Simulation summary

Crystal & Symmetry & Method & Result \\
\hline
Cr$_2$Ag$_7$F$_9$ & P3 & r2SCAN & E$_f$ -1.74 eV/atom \\
Ac$_3$SbSe$_3$ & R3c & HSEsol & calculated direct band gap 1.23 eV; calculated band gap including spin-orbit coupling 1.09 eV; volumetric mass density 8.19 g/cm³; signed distance to the hull of all other phases (positive above) -6 meV per atom \\